crystal	case	theory	remark	onset of the O K-edge absorption (where the cross-section reaches 0.25 Mb) [eV]	centroid of the O K-edge absorption (over 528 to 548 eV) [eV]	peak energy of the O K-edge absorption (1st of 4 peaks) [eV]	peak energy of the O K-edge absorption (2nd of 4 peaks) [eV]	peak energy of the O K-edge absorption (3rd of 4 peaks) [eV]	peak energy of the O K-edge absorption (4th of 4 peaks) [eV]
non-crystalline InGaZnO4	O atom (neighbours Ga at 1.84 Å (which has 4 O), Zn at 2.00 Å (4 O), Zn at 2.10 Å (5 O), Zn at 2.22 Å (5 O)), defect-free quenched configuration #5, spectral broadening 1 eV, measured ZnO peak used as the energy calibration standard	r²SCAN with half a core hole	such values missed their lab check; a learned potential made the glass	532.38	538.84	535.2	538.4	541.7	545.7